I1 stacking fault on (0 0 0 1) with displacement vector 1/6[2 0 -2 3] in hcp Ru
functional: RPBE
remark: not checked against measurements
stacking fault energy: 0.319 J/m²

the complex stacking fault on (1 1 1) with displacement vector 1/6[1 1 -2] in L12 Al3Sc
functional: PBEsol
remark: not checked against measurements
stacking fault energy: 0.523 J/m²